DFT results

In11Ni15La2 [#8]
functional: DFT-r2SCAN
calculated band gap E_g: 0.00 eV

Ag24Sb7PS32 [#8]
functional: r2SCANh
calculated band gap E_g: 1.33 eV

CaSbO3 [#146]
functional: DFT-HSE06
calculated band gap E_g: 3.45 eV

Ga3AlN4 [Pm]
functional: G0W0 with spin-orbit coupling
calculated band gap E_g: 4.11 eV
expt.: Al0.25Ga0.75N (alloy): optical gap 4.2 eV (film, nanostructure, 10 K, approximate absorption edge, waveguide layer in GaN quantum dot heterostructure, photoluminescence excitation)

ThGdTe6 [#38]
functional: DFT-HSE06
calculated band gap E_g: 0.00 eV

AlMoHf [#63]
functional: DFT-r2SCAN
calculated band gap E_g: 0.00 eV

Sn15MnO32 [#69]
functional: B3LYP
calculated band gap E_g: 3.06 eV

sudovikovite (platinum diselenide)
functional: DFT-HSE06
calculated band gap E_g: 0.00 eV
expt.: PtSe2 (1T, P-3m1): band gap 0.62 eV (film, bilayer, scanning tunneling spectroscopy)

monoclinic arsenic triselenide [#14]
functional: an optimally tuned hybrid with spin-orbit coupling
calculated band gap E_g: 2.12 eV
expt.: optical gap 2.0 eV (monoclinic, single crystal, 10 K, direct-transition fit to absorption edge)

ZrAsTe [Immm]
functional: DFT-r2SCAN
calculated band gap E_g: 0.00 eV

TlAlI4 [P21/c]
functional: DFT-HSE06
calculated band gap E_g: 4.27 eV

BiDyBa2O6 [#12]
functional: DFT-HSE06
remark: 4f levels left out
calculated band gap E_g: 3.67 eV

ilmenite lithium niobate
functional: DFT-HSE06
calculated band gap E_g: 5.50 eV
expt.: LiNbO3 (ferroelectric, R3c): optical gap 3.78 eV (direct, optical absorption)

SrGa2Se4 [Cccm]
functional: DFT-HSE06
calculated band gap E_g: 2.81 eV

Tl4Pt4K3 [#217]
functional: r2SCAN+rVV10
calculated band gap E_g: 0.00 eV

ZrY2O5 [#62]
functional: DD-RSH-CAM with spin-orbit coupling
calculated band gap E_g: 5.68 eV

BaPt4As6 [C2/c]
functional: DFT-HSE06
calculated band gap E_g: 0.57 eV

AlSe (aluminum monoselenide) [#160]
functional: DFT-HSE06
calculated band gap E_g: 1.81 eV

InHo [#221]
functional: DFT-PBEsol
remark: 4f levels left out
calculated band gap E_g: 0.00 eV

GdSiBr [P-3m1]
functional: DFT-HSE06
calculated band gap E_g: 0.00 eV

CaB2N2H10 (calcium amidoborane) [#5]
functional: r2SCAN+rVV10
calculated band gap E_g: 4.16 eV

TcW8Al7O32 [#8]
functional: r2SCANh
calculated band gap E_g: 0.65 eV

SnSe2 (tin diselenide) [#14]
functional: DFT-HSE06
calculated band gap E_g: 2.33 eV
expt.: SnSe2 (P-3m1): band gap 1.02 eV

hexagonal InHoO3
functional: DFT-r2SCAN
remark: 4f levels left out
calculated band gap E_g: 2.56 eV

Bi2AsSe2 [#12]
functional: DFT-HSE06
calculated band gap E_g: 0.41 eV

Al2Mg3Ge3 [#62]
functional: DFT-r2SCAN
calculated band gap E_g: 0.00 eV

CaMg6HfB6O18 [#148]
functional: DFT-r2SCAN
calculated band gap E_g: 4.79 eV

Ca4TbO(BO3)3 (terbium calcium oxyborate) [#8]
functional: DFT-HSE06
remark: 4f levels left out
calculated band gap E_g: 6.23 eV

Bi4As2S3 [#164]
functional: DFT-HSE06
calculated band gap E_g: 0.90 eV

Hg2WO4 [C2/c]
functional: DFT-HSE06
calculated band gap E_g: 2.99 eV

Lu2ZrO5 [Cmcm]
functional: DFT-HSE06
calculated band gap E_g: 5.80 eV

ZnCd2Te2Se [#36]
functional: DFT-HSE06
calculated band gap E_g: 1.74 eV